Simulation summary

crystal, case, functional, remark, nuclear quadrupole coupling constant C_Q of ¹⁷O [MHz]
a-InGaZnO₄, "O atom (bonded to 2 In and 2 Ga; 2.79 Å from the defect) at an O vacancy (charge +2; the missing O was bonded to 1 In, 1 Ga and 1 Zn; nearest metals Ga at 2.3 Å, In at 2.5 Å, Zn at 2.7 Å, Ga at 2.7 Å and Ga at 3.2 Å)", LAK on r²SCAN geometries, such values missed their lab check; a learned potential made the glass, -3.31